DFT results

compound & system & method & closest ruthenium–carbon distance, charge state +2 [Å] & Ru displacement from the ideal lattice site, charge state +2 [Å] & closest ruthenium–carbon distance, charge state +1 [Å] & Ru displacement from the ideal lattice site, charge state +1 [Å] & closest ruthenium–carbon distance, charge state 0 [Å] & Ru displacement from the ideal lattice site, charge state 0 [Å] \\
\hline
4H-CSi & substitutional Ru impurity at the Si site, substitutional site 2b, coordination number 4 with C ligands, mean bond length at the site 1.89 Å & r2SCAN & 1.95 & 0.01 & 1.97 & 0.02 & 1.99 & 0.00 \\